DFT results

According to DD-RSH-CAM, V$_{As}$ in monoclinic BeSiAsP (space group Cc, No. 9) has a trap level E$_{t}$ − E$_{v}$ (+/0) of 0.88 eV, a trap depth E$_{c}$ − E$_{t}$ (+/0) of 0.88 eV, a trap level E$_{t}$ − E$_{v}$ (0/−) of 1.51 eV and a trap depth E$_{c}$ − E$_{t}$ (0/−) of 0.25 eV. According to DFT (r2SCAN), the (101) surface of Sr3Ti2O5F4 (space group I4/mmm) (ending in half a plane of Sr over O) has an average surface stress (f$_{xx}$ + f$_{yy}$)/2 (positive in tension) of 0.0 N/m.